First-principles data

With r2SCAN, from the optical spectrum, we obtain for Cd2Au5K3 in Cmmm, orthorhombic a Drude plasma energy ħω_p of 3.54 eV.
Calculations on AuSb7Te in P3m1, trigonal with r2SCAN, from the optical spectrum yield a Drude plasma energy ħω_p of 3.83 eV.
Calculations on SnZn2Au2 in I4/mmm, tetragonal with r2SCAN, from the optical spectrum yield a Drude plasma energy ħω_p of 6.95 eV.
With r2SCAN, from the optical spectrum, we obtain for Cu6Li3Cl5 in P4/mmm, tetragonal a Drude plasma energy ħω_p of 2.64 eV.
With r2SCAN, from the optical spectrum, we obtain for Mg6ScCaB4 in P3m1, trigonal (wavelength: 700, thickness: 10) a Drude plasma energy ħω_p of 4.33 eV.
With r2SCAN, from the optical spectrum, we obtain for YCI in C2/m a Drude plasma energy ħω_p of 2.92 eV.
With r2SCAN+rVV10, from the optical spectrum, we obtain for Ga3Ca in I41/amd, tetragonal (wavelength: 633, thickness: 10) a Drude plasma energy ħω_p of 4.48 eV.
With r2SCAN, from the optical spectrum, we obtain for GaPdSr in Pnma, orthorhombic a Drude plasma energy ħω_p of 3.65 eV.